HSE06 with spin-orbit coupling where it matters, over all directions predicts that cubic IrSbTe (P2_13, no. 198) has an electron effective mass of 0.75 electron masses.

r2SCAN, without spin-orbit coupling, over all directions gives rhombohedral Lu3AlO6 (R-3, no. 148) an electron effective mass of 0.41 electron masses.

HSE06 with spin-orbit coupling where it matters, over all directions predicts that chalcopyrite AgGaSe2 (I-42d) has an electron effective mass of 0.13 electron masses.

HSE06 with spin-orbit coupling where it matters, over all directions gives trigonal CaZn7O8 (P3m1, no. 156) an electron effective mass of 0.28 electron masses.

HSE06 with spin-orbit coupling where it matters, over all directions predicts that ZnGa2SnP4 (I-42m) has an electron effective mass of 0.58 electron masses.

r2SCAN, without spin-orbit coupling, over all directions predicts that cubic RuAs12O20 (I23, no. 197) has an electron effective mass of 5.56 electron masses.

HSE06 with spin-orbit coupling where it matters, over all directions gives orthorhombic K2Zn3S4 (Ibam, no. 72) an electron effective mass of 0.28 electron masses.

HSE06 with spin-orbit coupling where it matters, over all directions predicts that orthorhombic BiInO4 (Cmmm, no. 65) has an electron effective mass of 0.16 electron masses.

HSE06 with spin-orbit coupling where it matters, over all directions gives orthorhombic Sr2Sb2O7 (Imma, no. 74) an electron effective mass of 0.34 electron masses.

HSE06 with spin-orbit coupling where it matters, over all directions predicts that orthorhombic PbGa2O4 (Ama2, no. 40) has an electron effective mass of 1.15 electron masses.

r2SCAN+rVV10, without spin-orbit coupling, over all directions predicts that rhombohedral CdIn4P4S (R3m, no. 160) has an electron effective mass of 0.10 electron masses.

r2SCAN, without spin-orbit coupling, over all directions predicts that orthorhombic CsIn3O5 (Pnma, no. 62) has an electron effective mass of 0.29 electron masses.

r2SCAN, over all directions gives monoclinic YWN3 (C2/c, no. 15) an electron effective mass of 1.83 electron masses.

r2SCAN+rVV10, without spin-orbit coupling, over all directions gives monoclinic Ag2CdSnSeS3 (Cm, no. 8) an electron effective mass of 0.12 electron masses.

r2SCAN+rVV10 gives tetragonal AgCd2InSe4 (I-42m, no. 121) an electron effective mass of 0.09 electron masses.

r²SCAN gives orthorhombic ordered Ga0.5Al0.5Br2 (Pnna, no. 52) an electron effective mass of 1.62 electron masses.

r2SCAN+rVV10, without spin-orbit coupling, over all directions gives β-NaFeO2-type CdGeN2 an electron effective mass of 0.16 electron masses.

HSE06 with spin-orbit coupling where it matters, over all directions predicts that tetragonal ZnAu2SnS4 (I-42m, no. 121) has an electron effective mass of 0.10 electron masses.

r²SCAN predicts that Lu2CdS4 thiospinel has an electron effective mass of 0.27 electron masses.

HSE06 with spin-orbit coupling where it matters, over all directions gives rhombohedral InSnBr3 (R3c, no. 161) an electron effective mass of 0.93 electron masses.

r2SCAN, without spin-orbit coupling, over all directions gives rhombohedral ordered Mg0.5Cd0.5O (R-3m, no. 166) an electron effective mass of 0.26 electron masses.

r2SCAN, without spin-orbit coupling, over all directions predicts that Sc3Al5O12 (Ia-3d) has an electron effective mass of 1.87 electron masses.

HSE06 with spin-orbit coupling where it matters predicts that monoclinic Sn3S4 (C2/m, no. 12) has an electron effective mass of 0.21 electron masses.

HSE06 with spin-orbit coupling where it matters, over all directions gives CdAlSbS (Pmn21) an electron effective mass of 0.16 electron masses.